When the (101) surface of MgHgSe2 [I-42d] is calculated with r²SCAN, the surface energy is 0.44 J/m².
We ran r²SCAN on the (114) surface of Nb2Mo [I4/mmm] and found that its surface energy is 2.76 J/m².
When the (102) surface of MnNi7As2 [I4/mmm] is calculated with r²SCAN, the surface energy is 1.60 J/m².
We ran r²SCAN on the Mg2ZnSe2S (310) surface [Cmc2_1] and found that its surface energy is 0.50 J/m².
We ran r²SCAN on the HfFe2Si2 (110) surface [Pbcm] and found that its surface energy is 2.10 J/m².
When the (210) surface of zinc-blende GaBi [F-43m] is calculated with r2SCAN+rVV10, the surface energy is 0.61 J/m².
We ran r²SCAN on the vanadium diarsenide (10-1) surface [C2/m] and found that its surface energy is 0.97 J/m².
We ran r²SCAN on the L10 AgAu (001) surface and found that its surface energy is 1.06 J/m².
We ran r²SCAN on the CdAlBiTe (01-18) surface [R3m] and found that its surface energy is 0.37 J/m².
When the Cd2Sn2Sb3N (31-1) surface [C2] is calculated with r²SCAN, the surface energy is 0.41 J/m².
We ran r²SCAN on the Cu2AlBSe4 (101) surface [I-4] and found that its surface energy is 0.38 J/m².
We ran r²SCAN on the Co6AlSi (100) surface [P4/mmm] and found that its surface energy is 2.14 J/m².
We ran r²SCAN on the ilmenite lithium metaniobate (0001) surface and found that its surface energy is 0.33 J/m².
When the C14 VBe2 (10-10) surface is calculated with r²SCAN, the surface energy is 2.82 J/m².
When the full-Heusler Fe2VSi (331) surface is calculated with r²SCAN, the surface energy is 2.63 J/m².
When the In5P3S3 (132) surface [Pmm2] is calculated with r2SCAN+rVV10, the surface energy is 0.73 J/m².